Simulation summary

## CH4 on H-terminated GaN(0001) with 0.75 ML H relative to the top-layer Ga atoms, adsorbed as the whole molecule, 0.95 per square nanometre
r²SCAN+rVV10 results
remark: the slab has an unscreened polarization field
slab deformation energy: 0.04 eV
adsorbate deformation energy: 0.03 eV
interaction term of the adsorption energy, with adsorbate and surface in their deformed geometries: -0.43 eV
Ec^nl contribution to E_ads: -0.17 eV
ΔE_ZPE on adsorption: 0.03 eV
highest harmonic wavenumber of the adsorbate: 3117 cm⁻¹

## a Si dangling bond (backed by three O) near the interface of SiO2 on Si(001), 3.1 Å into the amorphous SiO2 from interface 1, total charge 0, reaction: Si-H + H2O → Si-OH + H2
RPBE results
remark: one path at one site in one model; not checked against measurements
energy barrier from the initial state to the transition state: 1.79 eV
reverse barrier: 2.26 eV
reaction energy: -0.47 eV

## amorphous oxide with a metal composition of In:Ga:Zn = 2:1:3, O atom (bonded to 2 Ga and 1 Zn at 1.84 to 1.98 Å), defect-free, melt-quenched sample 3
r²SCAN with semicore states results
remark: such values missed their lab check; a learned potential made the glass
¹⁷O quadrupolar coupling constant C_Q: 4.88 MHz

## the reaction Ti(CH3)Cl3(g) + 2 SiH3Cl(g) → TiSi2(s) + CH4(g) + 5 HCl(g)
ωB97M(2) with measured sublimation enthalpies and rev-vdW-DF2's formation energy of the solid results
remark: the same calculation in ωB97M-V missed its lab check
enthalpy of reaction at 298 K: 1.81 eV